Simulation summary

[r2SCAN] calcium zirconium borate (R-3, rhombohedral): magnetic moment per atom = 0.00 μB/atom
[r2SCAN+rVV10] Zr4Te9 (R-3m, rhombohedral): magnetic moment per atom = 0.00 μB/atom
[r2SCAN] Li4Mg4Ge3Se12 (Pc, monoclinic): magnetic moment per atom = 0.00 μB/atom
[r2SCAN] KScIr5Ge2 (P4/mmm, tetragonal): magnetic moment per atom = 0.00 μB/atom